| Compound | Symmetry | System | Method | E_vac − EF [eV] |
|---|---|---|---|---|
| AlCo2Ta2 | P4/mbm | (1 0 0) slab, film thickness 6.8 Å | PBEsol | 4.26 |
| Sc5S2 | C2/c | (001) surface, 12.4 Å film | HISS | 3.38 |